Computed values

r2SCAN predicts that K$_{3}$Cu$_{3}$FeF$_{12}$ (No. 148) has a largest atomic moment of 3.97 μB, a magnetisation of 0.00 T and a lead of parallel spins over the best other order of -15 meV per magnetic atom.